First-principles data

We ran vdW-DF-cx on CaSnS3 (space group Pm-3m) (at 12 GPa) and found that its average volume per atom is 21.9 Å³ per atom.